H-terminated Ru(0001) with one H atom in every fcc hollow, tetrakis(ethylmethylamido)hafnium adsorbed, in-plane cell area 1.01 nm² | r2SCAN+rVV10 (remark: crowded by its periodic images) | dipole moment change per cell upon adsorption (positive end outward = positive) 0.41 e Å | ΔΦ -0.74 eV | ZPE correction to the adsorption energy 0.00 eV | molar entropy of adsorption (harmonic) at 250 °C and 1 bar -220 J/(mol K)
amorphous SiO2 with 4.1 OH per nm², reaction [C7H5O2]* + MoCl5 → Cl* + [C7H5O2]MoCl4 at a full inhibitor layer of benzoic acid (bound by PhCOOH + OH* → C7H5O2* + H2O; 3.4 per nm²), less one molecule per cell,, 1.45 nm² cell, gas at 10 Pa | transition-state theory on r2SCAN+rVV10 (remark: not checked against measurements; one patch of a glass that a learned potential made; the slab has a lower form; with estimated vibrations) | log₁₀ of the Arrhenius prefactor for the surface reaction starting from the adsorbed state, in s⁻¹, at 400 °C 13.2 | log10 k_fwd (k_fwd in s⁻¹, adsorbed reactant) at 400 °C -3.7
bare tetragonal W2N(001), of the β-Mo2N type, reaction Ru(tmm)(CO)3 → Ru(tmm)(CO)2* + CO* (Ru(tmm)(CO)3 = tricarbonyl(trimethylenemethane)ruthenium), 1.46 nm² cell | optB88-vdW//r2SCAN+rVV10 (remark: r2SCAN+rVV10 missed its lab check on barriers; an unconfirmed saddle; its electronic state is in doubt; the adsorbed molecule has a nearly broken bond; the saddle may be that of another motion; the slab has a lower form) | reaction barrier from the adsorbed state 0.75 eV
bare TiN(100), reaction Mo(cht)(CO)3 → Mo(cht)(CO)2* + CO* (and then CO leaves to the gas; Mo(cht)(CO)3 = tricarbonyl(cycloheptatriene)molybdenum) at a full inhibitor layer of ethanol (bound by EtOH → C2H5O* + ½ H2; 6.7 per nm²), less one molecule per cell,, 1.78 nm² cell | rev-vdW-DF2//r2SCAN+rVV10 (remark: not checked against measurements) | adsorbed-product state energy with respect to the isolated reactants 0.83 eV | ΔE_rxn (separated reactants → separated products) 1.48 eV
W(110) (clean surface), reaction Si2Cl6 → Si(SiCl3)Cl2* + Cl* at a full inhibitor layer of aniline (bound by aniline → C6H6N* + ½ H2; 2.7 per nm²), less one molecule per cell,, in-plane cell area 1.48 nm² | rev-vdW-DF2//r2SCAN+rVV10 (remark: not checked against measurements; other bonds change too) | ETS relative to the separated reactants -3.00 eV | ΔETS, inhibited minus uninhibited surface, each at its best site -2.44 eV | adsorbed-product state energy with respect to the isolated reactants -3.05 eV
aminated (001) surface of monoclinic HfO₂ with bridging NH₂ and OH densities of 3.8 and 3.8 nm⁻², respectively, reaction O-H* + MoF6 → O-MoF5* + HF, 1.06 nm² periodic slab, gas held at 10 Pa | transition-state theory on optB88-vdW//r2SCAN+rVV10 (remark: r2SCAN+rVV10 missed its lab check on sticking probabilities; a lower path may exist; includes a surface proton's move; the slab has a lower form) | log₁₀ of the net reaction rate per surface site (s⁻¹) at 150 °C, side reactions ignored 3.4 | log₁₀ of the net reaction rate per surface site (s⁻¹) at 250 °C, side reactions ignored 2.7 | log₁₀ of the net reaction rate per surface site (s⁻¹) at 350 °C, side reactions ignored 2.3 | log₁₀ of the net reaction rate per surface site (s⁻¹) at 450 °C, side reactions ignored 1.9
bare Cu(110), MoO2Cl2 adsorbed, 1.08 nm² cell | r2SCAN+rVV10 (remark: a structure isn't fully relaxed) | dipole moment change per cell upon adsorption (positive end outward = positive) -0.36 e Å | ΔΦ 0.53 eV | ZPE correction to the adsorption energy 0.00 eV | molar entropy of adsorption (harmonic) at 250 °C and 1 bar -184 J/(mol K)
clean amorphous Al₂O₃, reaction Ru(EtCp)2 → Ru(EtCp)* + EtCp* (Ru(EtCp)2 = bis(ethylcyclopentadienyl)ruthenium) at a full inhibitor layer of aniline (bound by aniline → C6H6N* + H*; 2.7 per nm²), less one molecule per cell,, 1.11 nm² periodic slab, gas held at 10 Pa | transition-state theory on rev-vdW-DF2//r2SCAN+rVV10 (remark: not checked against measurements; an unconfirmed saddle; crowded by its periodic images; one patch of a glass that a learned potential made; with estimated vibrations) | log10 k_fwd (k_fwd in s⁻¹, adsorbed reactant) at 250 °C -25.8
bare Mo(110), reaction [C4H9S]* + ZnEt2 → Et* + [C4H9S]ZnEt* (ZnEt2 = diethylzinc) at a full inhibitor layer of butanethiol (bound by BuSH → C4H9S* + ½ H2; 5.9 per nm²), less one molecule per cell,, 1.54 nm² cell, gas at 10 Pa | transition-state theory on optB88-vdW//r2SCAN+rVV10 (remark: not checked against measurements; from a constrained structure, not a true saddle; the top may be a constrained point on the way into the layer; with estimated vibrations) | log10 k_fwd (k_fwd in s⁻¹, adsorbed reactant) at 250 °C 7.6
model of the native oxide film on cobalt, wurtzite CoO(0001) with bridging OH at a surface density of 5.7 nm⁻², reaction O-H* + HfCl4 → O-HfCl3* + HCl at a full inhibitor layer of 3-hexyne (bound by hexyne + H* → C6H11*; 2.8 per nm²), in-plane cell area 1.40 nm² | r2SCAN+rVV10 (remark: not checked against measurements; from a constrained structure, not a true saddle; the true top may be higher) | ETS relative to the separated reactants 0.28 eV | reaction barrier from the adsorbed state 0.65 eV | ΔETS, inhibited minus uninhibited surface, each at its best site 2.80 eV